[PBEsol on rescaled r2SCAN geometries] Ti [P6_3/mmc, #194], C bound to a monovacancy, vacancies in equilibrium, under 1 bar each of CH4 and H2, if no compound forms (remark: not checked against measurements; a site further from the vacancy may bind it more): log10 of the equilibrium concentration of dissolved C in atoms per host atom at 100 °C = -14.0, log10 of the equilibrium concentration of dissolved C in atoms per host atom at 400 °C = -5.1
[PBEsol on rescaled r2SCAN geometries] OsAl [Pm-3m], interstitial C, under 1 bar each of CH4 and H2, if no compound forms (remark: not checked against measurements): log10 of the equilibrium concentration of dissolved C in atoms per host atom at 100 °C = -28.3, log10 of the equilibrium concentration of dissolved C in atoms per host atom at 400 °C = -13.4, log10 of the equilibrium concentration of dissolved C in atoms per host atom at 800 °C = -6.2
[RPBE on rescaled r2SCAN geometries] Ni2Si [Pnma, #62], C_i defect, under 1 bar each of CH4 and H2, if no compound forms (remark: not checked against measurements): log10 of the equilibrium concentration of dissolved C in atoms per host atom at 100 °C = -45.2, log10 of the equilibrium concentration of dissolved C in atoms per host atom at 400 °C = -23.0, log10 of the equilibrium concentration of dissolved C in atoms per host atom at 800 °C = -12.5
[PBEsol on rescaled r2SCAN geometries] RuAl [Pm-3m], interstitial C, under 1 bar each of CH4 and H2, if no compound forms (remark: not checked against measurements): log10 of the equilibrium concentration of dissolved C in atoms per host atom at 100 °C = -23.5, log10 of the equilibrium concentration of dissolved C in atoms per host atom at 400 °C = -10.7, log10 of the equilibrium concentration of dissolved C in atoms per host atom at 800 °C = -4.5
[RPBE on rescaled r2SCAN geometries] TiSi [Pnma, #62], C_i defect, under 1 bar each of CH4 and H2, if no compound forms (remark: not checked against measurements): log10 of the equilibrium concentration of dissolved C in atoms per host atom at 100 °C = -30.5, log10 of the equilibrium concentration of dissolved C in atoms per host atom at 400 °C = -14.6, log10 of the equilibrium concentration of dissolved C in atoms per host atom at 800 °C = -7.0
[PBEsol on rescaled r2SCAN geometries] Rh [Fm-3m, #225], C bound to a monovacancy, vacancies in equilibrium, under 1 bar each of CH4 and H2, if no compound forms (remark: not checked against measurements): log10 of the equilibrium concentration of dissolved C in atoms per host atom at 100 °C = -40.4, log10 of the equilibrium concentration of dissolved C in atoms per host atom at 400 °C = -19.7, log10 of the equilibrium concentration of dissolved C in atoms per host atom at 800 °C = -9.9
[PBEsol on rescaled RPBE geometries] Co [Fm-3m, #225], C_i defect, ferromagnetic, under 1 bar each of CH4 and H2, if no compound forms (remark: the same calculation in RPBE missed its lab check on heats of solution): log10 of the equilibrium concentration of dissolved C in atoms per host atom at 100 °C = -10.4, log10 of the equilibrium concentration of dissolved C in atoms per host atom at 400 °C = -3.4
[PBEsol on rescaled r2SCAN geometries] TaN [P-6m2, #187], C_i defect, C takes a site of N and pushes that atom out, under 1 bar each of CH4 and H2, if no compound forms (remark: not checked against measurements): log10 of the equilibrium concentration of dissolved C in atoms per host atom at 100 °C = -84.3, log10 of the equilibrium concentration of dissolved C in atoms per host atom at 400 °C = -44.2, log10 of the equilibrium concentration of dissolved C in atoms per host atom at 800 °C = -25.4
[r2SCAN+rVV10 on rescaled r2SCAN geometries] Ta [Im-3m], C trapped at a vacancy, vacancies in equilibrium, under 1 bar each of CH4 and H2, if no compound forms (remark: not checked against measurements): log10 of the equilibrium concentration of dissolved C in atoms per host atom at 100 °C = -24.9, log10 of the equilibrium concentration of dissolved C in atoms per host atom at 400 °C = -10.9, log10 of the equilibrium concentration of dissolved C in atoms per host atom at 800 °C = -4.2
[PBEsol on rescaled r2SCAN geometries] CoAl [Pm-3m, #221], C_i defect, under 1 bar each of CH4 and H2, if no compound forms (remark: not checked against measurements; run without spin, though r2SCAN would give the crystal moments): log10 of the equilibrium concentration of dissolved C in atoms per host atom at 100 °C = -54.2, log10 of the equilibrium concentration of dissolved C in atoms per host atom at 400 °C = -27.7, log10 of the equilibrium concentration of dissolved C in atoms per host atom at 800 °C = -15.2
[PBEsol on rescaled r2SCAN geometries] Ni2Al3 [P-3m1, #164], C_i defect, under 1 bar each of CH4 and H2, if no compound forms (remark: not checked against measurements): log10 of the equilibrium concentration of dissolved C in atoms per host atom at 100 °C = -45.8, log10 of the equilibrium concentration of dissolved C in atoms per host atom at 400 °C = -23.0, log10 of the equilibrium concentration of dissolved C in atoms per host atom at 800 °C = -12.2
[r2SCAN+rVV10 on rescaled r2SCAN geometries] RhAl [Pm-3m], interstitial C, under 1 bar each of CH4 and H2, if no compound forms (remark: not checked against measurements): log10 of the equilibrium concentration of dissolved C in atoms per host atom at 100 °C = -67.3, log10 of the equilibrium concentration of dissolved C in atoms per host atom at 400 °C = -34.9, log10 of the equilibrium concentration of dissolved C in atoms per host atom at 800 °C = -19.7
[r2SCAN] Ni3Al [Pm-3m, #221], C_i defect, under 1 bar each of CH4 and H2, if no compound forms (remark: not checked against measurements; run without spin, though r2SCAN would give the crystal moments): log10 of the equilibrium concentration of dissolved C in atoms per host atom at 100 °C = -3.4
[r2SCAN] Pd [Fm-3m, #225], C_i defect, under 1 bar each of CH4 and H2, if no compound forms (remark: this method missed its lab check on heats of solution; run without spin, though r2SCAN would give the crystal moments; beyond the dilute limit, so only a formal value): log10 of the equilibrium concentration of dissolved C in atoms per host atom at 800 °C = -0.6
[RPBE on rescaled r2SCAN geometries] Ru [P6_3/mmc, #194], C_i defect, under 1 bar each of CH4 and H2, if no compound forms (remark: the same calculation in r2SCAN missed its lab check on heats of solution): log10 of the equilibrium concentration of dissolved C in atoms per host atom at 100 °C = -28.8, log10 of the equilibrium concentration of dissolved C in atoms per host atom at 400 °C = -13.7, log10 of the equilibrium concentration of dissolved C in atoms per host atom at 800 °C = -6.4
[PBEsol on rescaled r2SCAN geometries] ZrN [Fm-3m, #225], C_i defect, C takes a site of N and pushes that atom out, under 1 bar each of CH4 and H2, if no compound forms (remark: not checked against measurements): log10 of the equilibrium concentration of dissolved C in atoms per host atom at 100 °C = -64.2, log10 of the equilibrium concentration of dissolved C in atoms per host atom at 400 °C = -33.0, log10 of the equilibrium concentration of dissolved C in atoms per host atom at 800 °C = -18.3
[r2SCAN] Cu [Fm-3m, #225], C_i defect, under 1 bar each of CH4 and H2, if no compound forms (remark: this method missed its lab check on heats of solution): log10 of the equilibrium concentration of dissolved C in atoms per host atom at 100 °C = -42.7, log10 of the equilibrium concentration of dissolved C in atoms per host atom at 400 °C = -21.3, log10 of the equilibrium concentration of dissolved C in atoms per host atom at 800 °C = -11.2
[PBEsol on rescaled r2SCAN geometries] IrSi [Pnma, #62], C_i defect, under 1 bar each of CH4 and H2, if no compound forms (remark: not checked against measurements): log10 of the equilibrium concentration of dissolved C in atoms per host atom at 100 °C = -42.3, log10 of the equilibrium concentration of dissolved C in atoms per host atom at 400 °C = -21.2, log10 of the equilibrium concentration of dissolved C in atoms per host atom at 800 °C = -11.2